Calculations on AgAs₂In₃Se₂ (P4̄m2) (temperature: 300) with r2SCAN meta-GGA yield a four-phonon scattering fraction for heat-carrying modes at 300 K from the Boltzmann transport equation with r2SCAN of 31.2 % and a phonon mean free path at which the normalized cumulative κL reaches 0.5 (BTE with r2SCAN, T = 300 K) of 18.2 nm.

With HSE06 hybrid DFT, we obtain for MgNa₆O₄ (P6₃mc) a computed smallest valence-to-conduction band separation at the same k-point of 3.80 eV.